Compound & System & Method & Remark & Initial-state O 1s core-level shift (CLS) from the mean O binding energy in the defect-free film [eV] & O 1s binding energy shift in the initial-state approximation, relative to the same atom without the defect [eV] \\
\hline
InGaZnO$_{4}$ in a low-density amorphous state at 4.75 g/cm³ & O atom (bonded to 2 Ga and 1 Zn; 3.91 Å from the defect) at interstitial H (charge -1; as H on metal; nearest metals Ga at 1.6 Å, In at 2.6 Å, Zn at 2.7 Å, In at 3.4 Å and Ga at 3.6 Å) & DFT-r2SCAN & not checked against measurements; a learned potential made the glass; usually not the lowest form at this charge; without the cell's charged background, about 0.2 eV higher per unit of positive charge; with the core hole its sign may differ & 0.36 & 0.13 \\